First-principles data

TiMoN2 (P-6m2) (-0.5% isotropic strain within the (0001) plane) was studied in PET-MAD-S 1.6 (machine-learned potential), where its volume per atom equals 10 Å^3/atom.
Ge2BiInTe5 (R3m) (at p = 3 GPa) was studied in DFT (LDA), where its volume per atom equals 27 Å^3/atom.
Within SevenNet-l3i5 (machine-learned potential), W2N (I4_1/amd) is found to have a volume per atom of 12 Å^3/atom.
Within MACE-MPA-0 (machine-learned potential), ordered HgS0.5Se0.5 (R3m) is found to have a volume per atom of 29 Å^3/atom.